Simulation summary

Q: What does optB88-vdW give for a (110) film of Zr2TiCu (about 11 Å thick, with Au for the outermost Cu)?
A: The work function is 4.25 eV.

Task: estimate the HSE06 result for Mg$_{2}$PdGa$_{3}$ in P6$_{3}$/mmc (remark: doubtful).
Answer: density of states within about 0.4 eV of the Fermi level 0.239 states/eV per atom

Q: What does PBEsol give for nitrogen at the oxygen position (N$_\text{O}$) in RaBiO$_{2}$I in C2/c (sublattice concentration 1/12)?
A: The calculated gap between filled and empty levels is 0.377 eV.

Task: estimate the HISS result for a 2D sheet of Bi$_{2}$Sb$_{2}$S$_{3}$Se$_{3}$ in Pmc2$_{1}$ (2L).
Answer: mean electron mass 0.23 m_e

Q: What does r²SCAN give for the ordered FrBr$_{0.4}$I$_{0.6}$ (110) surface in C2/m (15.2 Å slab)?
A: The surface energy is 0.19 J/m2.

Task: estimate the r²SCAN result for TiMo2NbS8 in Imm2.
Answer: density of states within about 0.4 eV of the Fermi level 0.192 states/eV per atom, spin polarisation near the Fermi level 29.71 % and largest spin moment on one atom 0.407 μB

Q: What does r²SCAN give for Be substituting for Pd (site 2 of 2) in D022 TaPd3 in I4/mmm (1 in 27)?
A: The lattice constant a is 3.866 Å, the lattice constant c is 8.069 Å, the mean distance from the doped site to its 12 nearest neighbours is 2.730 Å and the change in volume per atom is -0.673 %.

Q: What does GW (G0W0@r2SCAN) give for InPbClI2 in Cmcm?
A: The calculated smallest direct gap is 3.119 eV.